Simulation summary

Formula, Symmetry, Case, Theory, Remark, Mean density of states in a window of roughly ±0.2 eV centred on E_F [states/eV per atom]
Pt2ZnGa2, -, "film with its surfaces parallel to the (100) planes, thickness ≈ 14 Å, indices referred to the ordered cell", r²SCAN, -, 0.344
Y5Te, P4/mmm, -, r²SCAN, -, 1.479
BaNbRhAs2(100) surface, "I-4m2, No. 119", 8.2 Å slab, r2SCAN+SOC, -, 0.681
Sn2AsTe(11-20) surface, "R3m, No. 160", 4.1 Å slab, SCAN+rVV10, -, 0.277
Y5CuTe4(110) surface, "I4/m, No. 87", 13.4 Å slab, r²SCAN, "doubtful: the average over energy may be far from the value at the Fermi level itself, and can even change the other way", 0.427
Ir2ZnAl, Fm-3m, "(110) surface, 10.6 Å film", r²SCAN, doubtful, 0.440
Nb3WC4, "R-3m, No. 166", -, r²SCAN, -, 0.356
BaPd2GaSb, P4/nmm, "(100) surface, 6.9 Å film", PBEsol, -, 0.831